First-principles data

When ordered Cs0.5Rb0.5Cl (P-3m1, no. 164) (+3% (0001) biaxial strain) is calculated with PBE0, the computed smallest direct gap is 6.930 eV.